Calculated properties

| Compound | Symmetry | System | Method | Remark | Result |
|---|---|---|---|---|---|
| Ga3Ti | Pm-3m | (111) facet, 9.1 Å thick layer | PBEsol | - | E_surf 0.6 J/m^2 |
| VTaTi6C4 | Cm | Hf_Ti defect (site 4 of 4), substitution level 1/12 | PBE | - | unit-cell parameter a 10.54 Å; unit cell dimension b 6.089 Å; c 6.110 Å; doped-site bond distance d_avg, averaged over the 3 nearest neighbours 2.235 Å; ΔV/V (per-atom volumes) 1.732 % |
| 1T-TaS2 | P-3m1 | sheet, 2 layers | PBE+D3(BJ) | - | ⟨d_NN⟩ 2.469 Å; thickness t measured between outermost atomic centres 8.887 Å; average interlayer spacing 5.791 Å |
| PtPdSi2 | Pmc21 | - | PET-MAD-S 1.6 (machine-learned potential) | - | polycrystalline shear modulus in the Voigt-Reuss-Hill approximation 68.26 GPa; Hill Young's modulus E_H 179.3 GPa |
| Al2GaYN4 | C2/m | (010) facet, 6.1 Å thick layer | LDA | - | calculated minimum direct band gap 1.084 eV |
| CaKCO3F | P-6m2 | (11-20) facet, 12.9 Å thick layer | HSE06@PBE | - | calculated E_gap 5.6 eV |
| 2H-CuGaO2 | - | (10-10) facet, 7.9 Å thick layer | PBE | - | CBM depth below vacuum 4.5 eV |
| Ti2ZrHfSi4 | P-1 | Ge_Si defect (next to 1 Hf, 2 Si, 4 Ti and 2 Zr), substitution level 1/16 | r²SCAN+D3(BJ)-ATM | - | density of states N(E) averaged over approximately E_F ± 0.4 eV 0.337 states/eV per atom |
| Nb2ZrSr3O9 | P-3m1 | - | SevenNet-l3i5 (machine-learned potential) | - | bulk modulus B_0 165 GPa |
| K5Te3 | P-1 | P_Te defect (10-fold site), substitution level 1/12 | revPBE | doubtful: it includes the strain energy of another functional's geometry | substitution energy 2.5 eV |
| WMo3S5Se3 | Pm | - | r²SCAN+rVV10 | - | unit-cell parameter a 5.576 Å; unit cell dimension b 3.224 Å; c 12.78 Å; density 6.281 g/cm^3; ⟨d_NN⟩ 2.434 Å; angle between the a and c axes of the conventional cell 90.45 deg |
| Cd2SSe | P3m1 | (11-20) surface, 6.4 Å film | PBE | - | E_surf 0.3 J/m^2 |
| LaCeO2Te | I4mm | - | PBE | - | calculated E_gap 0.0 eV |
| ilmenite-type MgSiO3 | - | (11-20) facet, 4.7 Å thick layer | LDA | - | E_surf 1.6 J/m^2 |
| GeTe | Ibam | - | HSE06 | doubtful: the step to a band edge, which was taken from another method's bands, may not hold here | calculated minimum direct band gap 0.568 eV |
| Zr2Ga | I4/mcm | (101) surface, 4.2 Å film | PBEsol | - | vacuum work function 3.9 eV |
| WC-type MoN | - | (11-20) facet, 7.2 Å thick layer | LDA | - | density of states N(E) averaged over approximately E_F ± 0.2 eV 0.692 states/eV per atom |
| NbS2 | R-3m | two-dimensional crystal, thickness of 3 layers | LDA | - | cleavage energy E_cl 0.3 J/m^2 |
| LaNi2Ge2 | I4/mmm | (100) surface, 8.3 Å film | r²SCAN | - | density of states N(E) averaged over approximately E_F ± 0.2 eV 0.583 states/eV per atom |
| Hf2AlRbS4O2 | Cmmm | - | PBE | - | conduction-band effective mass 0.24 mₑ |
| rhombohedral Sb | R-3m | (0001) facet, 3.7 Å thick layer | PBEsol | - | ⟨d_NN⟩ 2.938 Å; film thickness (nucleus to nucleus) 1.546 Å; minimum distance between any two atoms 2.938 Å |
| ZrRbCsF6 | P3m1 | - | PBEsol | - | formation energy -3.4 eV per atom |
| monoclinic AgO | - | - | PBE | doubtful: it relaxed to a cell whose proportions differ from the given one's by over 8% | calculated minimum direct band gap 0.321 eV |
| TiZrP2Cl2 | Pmm2 | two-dimensional crystal, thickness of 2 layers | PBE+D3(BJ) | - | density of states N(E) averaged over approximately E_F ± 0.2 eV 0.148 states/eV per atom |
| VNb3N4 | P-6m2 | (11-20) facet, 5.8 Å thick layer | r²SCAN | - | density of states N(E) averaged over approximately E_F ± 0.2 eV 0.579 states/eV per atom |
| TiNiSi2 | Pmn21 | (100) surface, 3.8 Å film | PBE | doubtful: it includes the strain energy of another functional's geometry | E_surf 1.4 J/m^2 |
| MgZn2O3 | I-4m2 | neutral Mg-on-Zn antisite, under -2.4% of biaxial strain in the (001) plane, 30-atom cell, from the pure elements | BLYP | doubtful: it includes the strain energy of another functional's geometry | energy of formation -2.7 eV |
| FeCuBaYO5 | P4mm | N_O defect (5-fold site), 20% N doping | PBEsol | - | unit-cell parameter a 3.864 Å; c 7.329 Å; mean shortest interatomic distance from the doping site 1.699 Å; ΔV/V (per-atom volumes) -2.190 % |
| BN | - | two-dimensional crystal, at an in-plane biaxial strain of +1.6% | LDA | - | CBM depth below vacuum 1.8 eV |
| CuPt-ordered InAlP2 | R3m | (11-20) surface, 4.0 Å film | rVV10 | - | CBM depth below vacuum 3.8 eV |
| fluorite CdF2 | - | (110) facet, 3.9 Å thick layer | PBE | - | ⟨d_NN⟩ 2.255 Å; film thickness (nucleus to nucleus) 2.082 Å; minimum distance between any two atoms 2.255 Å |
| HfTiO4 | P2/c | - | PBE | - | mean atomic volume 13 A^3/atom |